Calculated properties

La5AlSe4 (space group I4/m) / r2SCAN+rVV10 / E_form: -1.9 eV atom⁻¹
Li7CuSi2 (space group Pnma) / DFT (r2SCAN) / E_form: -0.2 eV atom⁻¹
Hf2Cu2Ga (space group P4/mbm) / DFT (r2SCAN) / E_form: -0.3 eV atom⁻¹
Rb5KF7 (space group Cmcm) / DFT (r2SCAN) / E_form: -2.6 eV atom⁻¹
Rb4TlI5 (space group Immm) / r2SCAN+rVV10 / E_form: -1.5 eV atom⁻¹
Pd2Pt3Zn2 (space group C2/m) / DFT (r2SCAN) / E_form: -0.4 eV atom⁻¹
K3BiNp2Se6 (space group C2/m) / r2SCAN+rVV10 / E_form: -1.5 eV atom⁻¹
RbSnSeS2 (space group P-1) / r2SCAN+rVV10 / E_form: -0.8 eV atom⁻¹